First-principles data

| compound | space group | system | theory | remark | least direct gap by G0W0 from r2SCAN [eV] | excess of the least direct gap over the band gap by G0W0 from r2SCAN [eV] | experiment |
|---|---|---|---|---|---|---|---|
| HoOCl (holmium oxide chloride) | R3̄m | start: r²SCAN | G0W0 from r2SCAN | 4f levels left out | 7.27 | 0.30 | - |
| Mg₅Te₄S | I4̄ | start: r²SCAN | G0W0 from r2SCAN | - | 4.13 | 0.00 | - |
| Si₅O(PO₄)₆ (silicon oxide phosphate) | R3̄ | start: r²SCAN | G0W0 from r2SCAN | - | 9.77 | 0.00 | - |
| orthorhombic tin(II) tungstate | - | - | G0W0 from r2SCAN | - | 2.95 | 0.02 | SnWO4 (β (cubic), P213): band gap 2.7 eV (direct, approximate) |